Relaxed structures from a DFT study of interstitial O near the interface of Al2O3 on Ga-terminated GaAs(001)

They can include metastable forms and reference structures, such as a clean host or a free molecule. Learned potentials proposed many of the starting structures, and made any amorphous part.

A periodic cell (Al112As96Ga112H4O191), relaxed in HSE06:
515
Lattice="11.3358 11.3358 0 -11.3358 11.3358 0 -0.0466 0.1965 31.2178" pbc="T T T"
Ga 8.636 8.655 0.129
O 1.735 4.084 0.244
Ga -2.667 8.698 0.15
Ga -8.766 8.821 0.221
Ga 2.561 8.832 0.23
Ga -3.217 14.13 0.225
O 1.736 15.41 0.239
Ga -11.216 11.237 0.314
Ga 0.13 11.265 0.31
Ga 8.165 14.08 0.251
Ga 5.806 16.84 0.316
Ga -6.079 11.81 0.484
Ga 5.271 11.799 0.482
Ga -5.509 16.82 0.477
Ga 2.85 2.888 0.972
Ga 2.869 14.234 0.972
As -1.52 4.293 1.378
As -1.537 15.641 1.375
As 1.254 7.157 1.474
As -4.266 7.268 1.484
As 1.258 18.488 1.467
As 7.081 7.275 1.556
As 9.873 10.027 1.721
As -7.24 10.057 1.7
As -1.444 10.059 1.734
As 4.103 10.051 1.704
As -10.007 12.657 1.916
As 1.341 12.671 1.917
As -4.385 12.827 1.86
As 6.966 12.796 1.871
As 4.373 15.778 1.948
As 4.337 4.404 2.012
Ga -2.873 5.741 2.915
Ga -0.121 2.964 2.988
Ga -5.727 8.609 2.997
Ga 5.606 8.613 3.032
Ga -0.124 14.308 2.977
Ga -2.857 17.078 2.95
Ga 2.694 17.182 3.027
Ga -0.044 19.866 3.047
Ga 2.675 5.852 3.052
Ga -0.045 8.537 3.056
Ga -2.893 11.396 3.174
Ga 8.453 11.369 3.183
Ga -8.552 11.344 3.301
Ga 2.789 11.347 3.297
Ga 5.701 14.301 3.326
Ga -5.642 14.282 3.368
As -1.488 7.124 4.446
As 1.325 15.688 4.441
As -1.494 1.556 4.502
As 1.316 4.348 4.456
As -7.173 7.228 4.457
As 4.154 7.228 4.475
As -4.336 9.969 4.52
As 7.001 9.969 4.543
As -1.494 12.902 4.5
As -1.472 18.461 4.464
As -4.199 4.431 4.565
As 1.324 9.922 4.585
As -7.14 12.829 4.637
As 4.206 12.846 4.614
As -4.199 15.763 4.582
As 1.32 21.252 4.583
Ga 2.729 2.949 5.945
Ga -0.074 5.75 5.914
Ga -5.744 5.803 5.89
Ga 5.589 5.801 5.901
Ga -2.894 8.541 5.904
Ga 8.445 8.537 5.917
Ga -0.079 11.438 5.907
Ga 11.258 11.433 5.91
Ga 2.732 14.287 5.932
Ga -0.057 17.082 5.917
Ga -2.863 2.947 5.975
Ga 2.78 8.578 5.989
Ga -5.708 11.401 5.996
Ga 5.627 11.419 5.993
Ga -2.859 14.282 5.985
Ga 2.786 19.908 5.979
As 4.188 4.365 7.327
As -1.485 9.998 7.315
As 9.852 9.998 7.322
As 4.189 15.703 7.319
As 1.334 1.498 7.357
As -1.458 4.348 7.383
As -4.329 7.174 7.357
As 1.345 7.155 7.363
As 7.007 7.171 7.365
As -7.146 9.998 7.39
As 4.191 10.008 7.388
As 1.338 12.837 7.35
As -4.293 12.855 7.373
As 7.042 12.863 7.374
As -1.45 15.684 7.385
As 1.355 18.49 7.364
Ga -0.071 2.91 8.79
Ga -2.911 5.748 8.778
Ga 2.784 5.764 8.771
Ga -5.724 8.592 8.798
Ga -0.064 8.605 8.769
Ga 5.61 8.598 8.797
Ga -8.571 11.423 8.787
Ga -2.873 11.415 8.758
Ga 2.764 11.426 8.787
Ga 8.462 11.418 8.758
Ga -0.066 14.245 8.79
Ga -5.743 14.274 8.766
Ga 5.591 14.279 8.765
Ga -2.907 17.081 8.78
Ga 2.79 17.097 8.771
Ga -0.059 19.938 8.769
As 1.366 4.334 10.156
As -1.499 7.188 10.175
As 4.177 7.194 10.208
As -4.288 10.021 10.177
As 1.356 10.005 10.223
As 7.047 10.023 10.177
As -7.143 12.842 10.185
As -1.478 12.815 10.209
As 4.192 12.845 10.184
As 9.855 12.816 10.211
As -4.323 15.67 10.213
As 1.37 15.67 10.156
As 7.011 15.673 10.214
As -1.496 18.523 10.176
As 4.179 18.526 10.211
As 1.357 21.339 10.225
Ga -0.043 5.769 11.544
Ga -0.042 17.103 11.545
Ga 2.749 2.915 11.577
Ga -5.728 5.791 11.622
Ga 5.608 5.792 11.618
Ga -2.901 8.605 11.613
Ga 8.435 8.605 11.612
Ga -5.698 11.428 11.593
Ga 5.636 11.429 11.593
Ga -2.931 14.201 11.626
Ga 8.402 14.203 11.626
Ga 2.75 14.252 11.579
Ga 2.772 8.593 11.677
Ga -0.048 11.431 11.654
Ga 11.287 11.431 11.654
Ga 2.773 19.927 11.677
As -1.443 4.316 12.921
As -1.442 15.651 12.922
As 4.145 4.351 12.954
As 1.326 7.128 13.048
As -4.352 7.256 13.049
As 6.984 7.256 13.047
As -7.081 10.036 13.037
As 4.253 10.038 13.038
As 4.145 15.687 12.958
As 1.327 18.462 13.048
As 1.376 1.532 13.056
As -1.459 9.977 13.053
As -4.344 12.799 13.103
As 6.991 12.8 13.104
As 1.375 12.868 13.058
As -1.459 21.312 13.053
Ga -2.848 5.762 14.248
Ga -2.848 17.097 14.247
Ga -0.063 2.986 14.438
Ga -8.453 11.492 14.439
Ga 2.883 11.495 14.442
Ga -5.852 14.288 14.404
Ga -0.063 14.321 14.441
Ga 5.483 14.287 14.407
Ga 2.777 5.708 14.451
Ga -0.029 8.587 14.497
Ga -2.9 11.318 14.494
Ga 8.434 11.318 14.493
Ga 2.776 17.043 14.454
Ga -0.029 19.921 14.496
Ga -5.789 8.619 14.592
Ga 5.546 8.618 14.591
As -4.351 4.448 15.583
As -4.352 15.783 15.584
As -1.498 7.049 15.831
As -9.753 9.955 15.783
As 1.58 9.958 15.784
As -1.467 12.83 15.803
As 9.87 12.829 15.8
As -1.496 18.382 15.831
As 4 7.211 15.895
As 4.001 18.546 15.895
As 1.357 4.316 15.956
As -7.223 12.984 15.99
As 4.111 12.987 15.996
As 1.358 15.651 15.96
As -4.248 9.957 16.082
As 7.087 9.957 16.083
Ga -3.121 14.23 16.899
Ga 8.217 14.229 16.895
Ga -5.72 5.832 17.047
Ga 5.617 5.835 17.047
Ga -11.111 11.526 16.972
Ga 0.224 11.529 16.978
Ga -5.521 11.736 17.224
Ga 5.815 11.738 17.227
Ga 0.162 5.981 17.33
Ga -3.134 8.027 17.348
Ga 0.162 17.314 17.334
Ga -3.131 19.364 17.346
Ga 2.379 2.719 17.6
Ga 2.378 14.059 17.611
Ga 2.64 8.589 17.697
Ga 2.643 19.921 17.696
O 0.898 7.686 17.911
O -4.345 13.116 17.897
O 6.994 13.116 17.894
O 0.902 19.017 17.914
O -4.674 7.167 17.96
O 6.663 7.171 17.959
H 5.018 16.1 18.045
H -6.312 16.108 18.053
O -10.043 12.568 18.183
O 1.291 12.572 18.189
O -0.166 10.414 18.437
O -0.164 21.746 18.431
O -2.629 3.687 18.462
O -2.631 15.023 18.467
O -7.023 8.39 18.653
O 4.309 8.39 18.653
O -6.534 11.22 18.691
O 4.8 11.225 18.696
Al -0.237 8.709 18.815
Al -0.232 20.041 18.815
O -0.083 5.082 18.927
O -1.916 8.022 18.864
O -0.084 16.414 18.93
O -1.911 19.353 18.862
O 2.828 3.88 18.992
O 2.824 15.219 19.008
O -9.012 9.981 19.215
O 2.324 9.987 19.214
Al -5.522 7.617 19.55
Al 5.818 7.619 19.549
Al -10.215 11.289 19.549
Al -3.79 13.774 19.506
Al 7.548 13.775 19.502
Al 1.122 11.293 19.555
Al -1.309 3.876 19.685
Al -1.309 15.207 19.689
Al -7.311 9.746 19.793
Al 4.026 9.754 19.789
Al 1.379 4.752 20.125
Al -6.119 12.117 20.106
Al 5.217 12.122 20.112
O -4.952 15.117 20.087
O 6.387 15.117 20.082
Al -6.957 15.376 20.075
Al 4.384 15.382 20.082
Al 1.378 16.085 20.132
O 4.923 6.064 20.238
O 4.923 17.392 20.228
O -2.204 2.309 20.319
O 0.338 3.171 20.349
O 1.876 6.6 20.283
O -4.412 12.088 20.328
O 6.926 12.088 20.322
O -2.205 13.639 20.318
O 1.881 17.927 20.293
O -3.992 6.91 20.404
O 6.073 9.305 20.447
O 0.339 14.502 20.355
O -3.988 18.241 20.402
O -5.263 9.303 20.456
Al -2.457 7.697 20.583
O -0.024 8.598 20.59
Al -2.452 19.028 20.58
O -0.019 19.932 20.59
O -6.983 13.559 20.682
O 4.356 13.564 20.688
Al -4.106 5.2 20.81
O -0.436 11.282 20.786
O 10.899 11.282 20.777
Al -4.103 16.532 20.814
O -2.293 4.915 20.863
O -2.293 16.24 20.871
Al 3.461 6.706 21.031
O -9.48 12.219 20.995
O 1.859 12.22 21.002
Al 3.467 18.024 21.045
O -2.599 9.374 21.12
O 8.739 9.369 21.116
O -7.499 8.438 21.165
O 3.83 8.453 21.162
Al -4.005 10.505 21.219
Al 7.335 10.503 21.209
O -7.054 11.013 21.178
O 4.285 11.018 21.185
O 3.067 4.648 21.255
O 3.088 15.988 21.279
Al 0.569 7.073 21.411
Al -1.599 12.46 21.362
Al 9.737 12.459 21.356
Al 0.57 18.404 21.413
Al -0.931 9.8 21.596
Al -0.928 21.136 21.591
Al 0.895 2.203 21.663
O 0.306 5.294 21.654
Al 0.897 13.539 21.671
O 0.306 16.624 21.656
Al -7.946 12.512 21.809
Al 3.391 12.523 21.819
O -1.447 7.139 22.048
O -1.44 18.47 22.041
Al -6.307 9.262 22.246
Al 5.024 9.277 22.241
O -2.77 11.583 22.242
O 8.568 11.578 22.231
Al -1.345 5.266 22.392
Al -1.344 16.598 22.396
O -4.577 5.206 22.527
O -4.57 16.544 22.535
O -0.568 1.845 22.619
O -0.57 13.184 22.625
O 2.157 2.74 22.811
O 6.475 10.326 22.844
O 2.169 14.071 22.815
O 3.537 6.555 22.896
O -4.864 10.326 22.855
O 3.55 17.886 22.916
Al 2.966 4.476 23.006
O 1.05 7.687 23.014
O -5.291 7.871 23.042
O 6.041 7.875 23.028
Al 2.989 15.812 23.033
O 1.053 19.018 23.016
O -2.312 3.859 23.316
Al -5.941 6.185 23.329
Al 5.384 6.194 23.296
O -0.588 9.687 23.33
O -4.664 13.443 23.271
O 6.679 13.447 23.268
O -2.322 15.193 23.332
O -0.581 21.027 23.324
O -7.351 12.177 23.445
O 3.991 12.19 23.456
Al -4.112 15.128 23.517
Al 7.232 15.133 23.51
O -7.609 9.398 23.598
O 3.729 9.405 23.597
O -6.712 15.706 23.564
O 4.637 15.711 23.622
Al -0.686 7.625 23.825
Al 2.648 7.924 23.782
Al -3.671 11.69 23.773
Al 7.664 11.69 23.759
Al -0.685 18.957 23.825
Al 2.65 19.252 23.789
Al -1.492 2.461 23.998
O -0.7 5.829 24.024
Al -1.494 13.796 24.007
O -0.703 17.16 24.027
Al -4.197 8.868 24.092
Al 7.141 8.871 24.077
O -9.841 12.018 24.272
O 1.494 12.015 24.272
Al -6.007 12.939 24.271
Al 5.339 12.954 24.277
Al -8.253 10.887 24.446
Al 3.084 10.894 24.449
Al 0.383 10.662 24.474
Al 0.385 22 24.471
Al 1.54 2.564 24.604
O 2.05 4.432 24.551
O -3.09 10.195 24.58
O 8.243 10.197 24.574
Al 1.544 13.901 24.608
O 2.037 15.768 24.555
O -2.556 7.817 24.683
O -2.537 19.161 24.651
O 8.766 12.735 24.84
O -0.171 3.091 24.947
O -2.578 12.745 24.857
O 1.768 9.681 24.998
O -0.168 14.419 24.95
O 1.767 21.022 25.009
O -6.027 6.284 25.081
O 5.261 6.278 25.05
O -4.913 11.844 25.222
O 6.426 11.836 25.211
O -4.566 15.522 25.168
O 6.821 15.548 25.158
Al -6.371 15.786 25.336
Al -0.462 4.806 25.394
Al 5.013 15.792 25.409
Al -0.465 16.133 25.396
O 2.328 7.178 25.459
Al -1.851 9.384 25.506
O -6.699 13.982 25.482
O 4.684 13.984 25.517
O 2.327 18.518 25.464
Al -1.848 20.721 25.491
O -0.313 8.172 25.567
O -5.217 8.957 25.626
O 6.111 8.95 25.608
O -0.31 19.505 25.568
O -0.722 10.776 25.829
O -0.723 22.112 25.821
O -7.342 11.39 25.923
O 3.997 11.389 25.927
Al 2.253 5.458 25.998
Al 2.25 16.796 26.005
Al 1.337 8.461 26.216
Al 1.338 19.798 26.224
O -1.935 5.129 26.33
Al -5.473 7.333 26.341
Al 5.851 7.322 26.31
O -1.943 16.444 26.329
O 2.017 2.293 26.37
Al -5.678 10.527 26.372
Al 5.657 10.518 26.363
Al -3.546 12.512 26.436
Al 7.796 12.486 26.417
O 2.038 13.624 26.365
Al -2.365 7.099 26.5
Al -2.353 18.431 26.473
O 3.77 4.852 26.633
Al -7.644 13.053 26.587
Al 3.713 13.056 26.596
O 3.759 16.21 26.642
Al -3.724 4.57 26.71
O 0.641 5.229 26.723
Al -3.753 15.922 26.697
O 0.631 16.571 26.724
O -3.981 17.826 26.691
O -3.986 6.504 26.814
O 7.925 14.116 27.038
O -2.452 8.905 27.099
O -3.432 14.144 27.07
O -2.454 20.236 27.08
O -6.715 7.24 27.584
O 4.618 7.221 27.572
Al -0.794 11.087 27.56
Al 10.535 11.074 27.552
O -4.653 11.503 27.616
O 6.685 11.485 27.606
O 2.091 9.014 27.729
O 2.093 20.354 27.743
Al 0.856 2.289 27.77
O -6.5 9.845 27.843
O 4.835 9.831 27.835
O -2.257 12.032 27.803
O 9.076 12.016 27.795
Al 0.882 13.616 27.768
O 6.057 15.867 27.79
O -5.217 15.997 27.94
O -0.66 3.162 27.986
O -1.379 6.912 27.989
O -10.644 11.884 28.02
O 0.712 11.876 28.02
O -0.634 14.473 27.964
O -1.39 18.241 27.976
Al -0.927 5.17 28.091
Al -0.904 16.503 28.088
Al 4.511 5.52 28.215
O -6.986 13.018 28.198
O 4.362 13.004 28.209
Al 4.521 16.879 28.256
Al -2.319 2.652 28.423
Al -7.586 8.546 28.383
Al 3.748 8.536 28.372
Al -2.3 14.004 28.433
O -0.322 9.695 28.509
O -0.325 21.021 28.499
O -2.702 4.513 28.738
Al -1.668 8.543 28.759
Al -6.495 11.324 28.76
Al 4.842 11.306 28.76
O -2.583 15.835 28.797
Al -1.684 19.87 28.75
Al -9.911 10.35 28.907
Al 1.438 10.341 28.912
O 1.857 2.83 29.111
O 3.103 5.314 29.149
O 1.879 14.163 29.11
O 3.067 16.694 29.129
Al 7.699 11.446 29.209
Al -3.639 11.47 29.22
Al -4.376 4.864 29.278
O -8.308 11.295 29.27
O 3.036 11.285 29.278
Al -4.174 16.411 29.32
Al 3.15 13.043 29.525
Al -8.196 13.054 29.517
O 0.126 5.35 29.566
O 0.136 16.691 29.565
O -4.505 18.117 29.631
O -5.632 6.042 29.723
O 8.431 9.839 29.704
O -2.909 9.853 29.712
Al 1.731 4.563 29.789
Al 1.734 15.901 29.786
O 5.466 6.271 29.911
O -3.048 13.201 29.878
O 8.295 13.182 29.871
O 3.449 8.497 30.034
O -7.825 8.484 30.057
O 6.016 11.444 30.076
O -5.327 11.461 30.08
H -0.567 0.961 30.404
H -0.569 12.316 30.401
O -1.55 7.722 30.46
O -1.54 19.055 30.455
O 1.175 10.161 30.699
O 1.18 21.483 30.691
O 6.913 15.564 30.911
O -4.458 15.655 30.886
O -7.408 13.303 31.046
Ga -0.468 6.256 31.126
O 3.941 13.294 31.052
Ga -0.468 17.591 31.118
